First-principles data

## CrVO4-type InPO₄
GGA-PBEsol results
lowest optical phonon frequency at Γ (imaginary shown as negative): 79.38 cm-1
relative permittivity ε_r (electronic contribution, averaged over directions): 3.255
zero-frequency electronic refractive index (directional average): 1.804
observed: refractive index 1.608 (orthorhombic, least principal value)

## Cs₂RbSbF₆ in Fm-3m
SCAN results
theoretical bandgap energy: 4.35 eV